Computed values

gas-phase dissociative ionization e⁻ + SiMe2Et → SiMe2⁺ + C2H5 + 2 e⁻ / B2GP-PLYP-D3(BJ)//ωB97X-D3(BJ) (remark: not checked against measurements) / Eth (thermochemical, 0 K) 10.15 eV
perovskite SrTiO3 with 1 Ba for Sr in 4 formula units, (111) film at 0% biaxial strain, space group Pm, pseudocubic axes a ≤ b ≤ c, single domain at 0 K and fixed strain / LDA (remark: the same calculation in r2SCAN+rVV10 missed its lab check; for one orientation of the dopants; seems to include a switch that may be irreversible; the cell is polar, so this may be a frozen ferroelectric's response; its symmetry isn't settled; r2SCAN+rVV10 missed a lab check of how strain shifts anatase's soft mode; omits the quantum motion that keeps real SrTiO3 non-polar) / out-of-plane ΔP at 1 MV/cm (softer polarity) 34.15 μC cm⁻² / ESD (1 MV/cm, field normal to film, softer sense) 5.57 J/cm³
L12 VIr₃, r2SCAN lattice parameters and atomic positions / r2SCAN / Fermi velocity averaged over the Fermi surface 6.85 ×10⁵ m/s
GeSi₃ in P4̄m2, Ru in an interstitial position, ordered phase of the alloy / r2SCAN with HSE06 band edges (remark: a lower state may be missing; this method missed its lab check) / upper limit of the stable charge-state range 1 e / lowest value of q among the stable charge states 0.00 e
bare monoclinic ZrO2(-111), F atom (in F5W; bonded to W; 2.6 Å above the adsorbate-free surface's top heavy atom; one of 2 alike) of reacted WF6 (split into F5W (on O and Zr) and F (on Zr)), coverage 0.75 per nm² / r2SCAN+rVV10 (remark: other products may be lower) / bonded F–W distance 1.86 angstrom
the gas-phase reaction AsH2(NEtMe) → AsH2(NHMe) + C2H4 / ωB97M(2)//PBE0-D3(BJ) (remark: not checked against measurements) / enthalpy of reaction at 298 K 80.6 kJ mol⁻¹
abstraction reaction YCl₃ + H → YCl₂ + HCl in the gas phase / CCSD(T)//ωB97X-D3(BJ) (remark: the same calculation in ωB97M-V missed its lab check on transition metals' reaction enthalpies) / ΔH_rxn at 298 K 84.8 kJ mol⁻¹
the reaction CHCCCH2CHC* → CHCCCHCHC* + H* on Rh(211) / harmonic transition-state theory on optB88-vdW//rev-vdW-DF2 (remark: the same calculation in rev-vdW-DF2 missed its lab check on barriers) / log10 of the forward rate constant in s⁻¹ at 200 °C 3.2 / log10 of the forward rate constant in s⁻¹ at 300 °C 5.0 / log10 of the forward rate constant in s⁻¹ at 400 °C 6.2 / log10 of the reverse rate constant in s⁻¹ at 300 °C, per site at unit coverages 3.0
4H-SiC in P63mc, P on Si's site next to interstitial H, on the quasi-cubic site of Si, net spin 0 μB at charge +2 and 1 μB at charge +1, in a metastable form at charge +1 / r2SCAN + one-dimensional multiphonon theory with HSE06 coupling (remark: one charge is never the lowest (negative U); it has rearranged away from the named sites; the pair isn't bound at some charges; one vibration describes it poorly; such values missed their lab check badly, and real capture can be far faster) / hole-capture cross section of the +1 charge state at 300 K, direct multiphonon process 2.9e-24 cm²
bare Ru(0001), reaction Ru(cymene)(chd) → Ru(cymene)* + chd* (Ru(cymene)(chd) = (1,3-cyclohexadiene)(p-cymene)ruthenium) at a full inhibitor layer of aniline (bound by aniline → C6H6N* + ½ H2; 1.9 per nm²), 1.57 nm² cell / rev-vdW-DF2//r2SCAN+rVV10 (remark: not checked against measurements; a spectator ligand has slipped on or left its metal; its electronic state is in doubt) / final-state energy with products adsorbed, relative to reactants at infinite separation 0.36 eV
dissociative electron ionisation of an isolated PbO₂ molecule into PbO⁺, atomic oxygen and 2 outgoing electrons / ωB97M-V//ωB97X-D3(BJ) (remark: not checked against measurements; unsure, as CCSD(T) disagrees) / Eth (thermochemical, 0 K) 10.55 eV
bare copper(111), reaction Ru(tmm)(CO)3 → Ru(tmm)(CO)2* + CO* (Ru(tmm)(CO)3 = tricarbonyl(trimethylenemethane)ruthenium) at a full inhibitor layer of trichloro(propyl)silane (bound by Si(nPr)Cl3 → SiC3H7Cl2* + Cl*; 2.0 per nm²), surface cell area 1.48 nm², p = 10 Pa / transition-state theory on r2SCAN+rVV10 (remark: not checked against measurements; a spectator ligand has slipped on or left its metal; the inhibitors move aside, over an unknown barrier; with estimated vibrations) / Arrhenius activation energy of the reaction from the adsorbed state at 250 °C 1.87 eV / log10 of the attempt frequency for reaction from the adsorbed state in s⁻¹ at 250 °C 13.0 / log k (base 10, k in s⁻¹) for the surface reaction from the adsorbed state at 250 °C -5.0 / log10 of the back-reaction rate constant in s⁻¹ at 250 °C 12.7 / log10 of the site-normalized forward reaction rate in s⁻¹ at 250 °C, treating the reaction as irreversible -14.1
a free-standing (001) film of 4 cation layers cut from monoclinic (P21/c) HfO2, with 2 H2O taken up on each face per 26 Å² cell / LDA on r2SCAN+rVV10 geometries (remark: the same calculation in r2SCAN+rVV10 missed its lab check) / surface formation energy (mean of both faces, relative to the crystal and free H2O at 0 K) -0.40 J m⁻² / mean H₂O uptake energy per molecule, relative to the adsorbate-free film (negative if downhill) -1.949 eV
amorphous In-Ga-Zn oxide (In:Ga:Zn = 1:3:6), O atom (bonded to 1 In and 3 Zn; 3.09 Å from the defect) at an O vacancy holding one H (charge +1; as H on metal; the missing O was bonded to 1 Ga and 3 Zn; nearest metals Zn at 1.7 Å, Zn at 1.9 Å, Zn at 2.2 Å, Ga at 2.9 Å and Zn at 2.9 Å) / HSE06 on r2SCAN geometries (remark: such values missed their lab check; a learned potential made the glass; the sign means little, as η is near 1) / ¹⁷O C_Q -2.05 MHz
OH adlayer on the Al-terminated Al₃Ta (110) facet, slab cell with a surface area of 1.4 nm² / rev-vdW-DF2 (remark: the surface itself rearranges; lies above a mixture of thinner and denser layers in rev-vdW-DF2) / work function for an areal density of 15.1 adsorbates per nm² 2.83 eV / mean Bader charge per adsorbate at 15.1 per nm² -0.88 e
Si₃N₄ in P6₃/m, β-Si₃N₄-type phase, tensile loading in the [101̄1] direction, all other stresses zero / RPBE / σ_true at 1% tensile strain 3.02 GPa / σ_true at 2.5% tensile strain 7.62 GPa / σ_true at 5% tensile strain 15.3 GPa / σ_true at 7.5% tensile strain 23.0 GPa / σ_true at 10% tensile strain 30.3 GPa / σ_true at 12.5% tensile strain 37.3 GPa
dissociative electron ionization of gaseous GeH₂Br to a weakly bound GeH₂⁺ complex plus Br and 2e⁻ / PBE0-D3(BJ)//ωB97X-D3(BJ) (remark: not checked against measurements) / Eth (thermochemical, 0 K) 11.41 eV
dissociative electron attachment to gas-phase IrCl(OH) yielding Ir(OH)⁻ + Cl / CCSD(T)//ωB97X-D3(BJ) (remark: not checked against measurements; a ground state's spin is unsure) / Eth (thermochemical, 0 K) 2.59 eV
a free-standing (11-20) film of 10 cation layers cut from wurtzite (P63mc) ZnO, at +2% biaxial strain, bare / r2SCAN+rVV10 (remark: not checked against measurements) / surface formation energy (mean of both faces, relative to the equally strained crystal) 1.27 J m⁻² / energy relative to the bulk wurtzite (P63mc) phase without strain 251.5 meV per cation / energy of the equally strained crystal that it was cut from relative to the bulk wurtzite (P63mc) phase without strain 11.5 meV per cation / magnitude of the vacuum-level step across the film 0.01 eV
low-density non-crystalline InGaZnO₄ (mass density 5.53 g/cm³), O atom (neighbours Ga at 1.85 Å (which has 4 O), Zn at 2.06 Å (5 O), In at 2.18 Å (5 O); 1.74 Å from the defect) at an O vacancy (charge +2; the missing O was bonded to 2 In and 2 Zn; nearest metals In at 2.0 Å, Zn at 2.5 Å, In at 2.6 Å, Zn at 3.1 Å and Zn at 3.3 Å) / r2SCAN ΔSCF (remark: not checked against measurements; a learned potential made the glass; includes a lasting rearrangement of the glass; without the cell's charged background, about 0.2 eV higher per unit of positive charge) / XPS chemical shift ΔEb of the O 1s level relative to its mean in the defect-free film 0.03 eV
tetragonal rutile SnO₂, Zn substituting for Sn, net charge -2 per defect, number density 1 x 10^20/cm^3, scattering by free charge carriers excluded / PBEsol (partly with r2SCAN force constants) + T-matrix and Boltzmann transport (remark: the same calculation in r2SCAN missed its lab check on dopants that give free carriers; the change in the bonds probably reaches beyond the atoms calculated) / ⟨τph-def⁻¹⟩ at 1.5 THz (mass difference only) 0.19 ns⁻¹ / ⟨τph-def⁻¹⟩ at 2 THz (mass difference only) 0.67 ns⁻¹ / ⟨τph-def⁻¹⟩ at 3 THz (mass difference only) 5.6 ns⁻¹ / ⟨τph-def⁻¹⟩ at 4 THz (mass difference only) 22 ns⁻¹ / ⟨τph-def⁻¹⟩ at 6 THz (mass difference only) 23 ns⁻¹ / ⟨τph-def⁻¹⟩ at 8 THz (mass difference only) 41 ns⁻¹
a free-standing (112) film of 8 cation layers cut from tetragonal (P42/nmc) Hf0.5Zr0.5O2, indexed on a 3.6 × 3.6 × 5.2 Å cell, Hf and Zr in alternate planes, with 2 H2O taken up on each face per 37 Å² cell / r2SCAN on r2SCAN+rVV10 geometries (remark: the same calculation in r2SCAN+rVV10 missed its lab check; it may have no barrier to the lower form; rough, as the bare film leaves this phase; only metastable) / mean H₂O uptake energy per molecule, relative to the adsorbate-free film (negative if downhill) -1.515 eV
wurtzite Al0.75Sc0.25N with In on 2.08% of the cation sites, stress-free, one quasi-random Al35Sc12InN48 cell / HSE06 (remark: the same calculation in r2SCAN+rVV10 missed its lab check) / electromechanical coupling coefficient k_t² 15.3 %
amorphous SiO2 with 4.1 OH per nm², GeH4 adsorbed, 1.45 nm² cell / transition-state theory on r2SCAN+rVV10 (remark: not checked against measurements; one patch of a glass that a learned potential made; the reference surface relaxed to a lower form; the slab has a lower form) / kB T² d ln k_des/dT for molecular desorption at 250 °C 0.21 eV / lg(A/s⁻¹) for desorption of the undissociated molecule, T = 250 °C 14.2 / log10 k_des (k_des in s⁻¹) for desorption of the intact molecule at 150 °C 11.7 / log10 k_des (k_des in s⁻¹) for desorption of the intact molecule at 250 °C 12.2 / log10 k_des (k_des in s⁻¹) for desorption of the intact molecule at 350 °C 12.5 / log10 k_des (k_des in s⁻¹) for desorption of the intact molecule at 450 °C 12.7